Simulation summary

Within DFT-r2SCAN, Hf$_{3}$N$_{2}$ [P$\bar{3}$m1] is found to have a DOS at E$_{F}$ of 0.51 per eV per atom.

The 189Os Mössbauer spectrum of Cs4OsO4 [I4/m] was studied in DFT-r2SCAN, where its osmium isomer shift δ$_{IS}$ (rel. to Ir-189 source) equals -1.74 mm/s.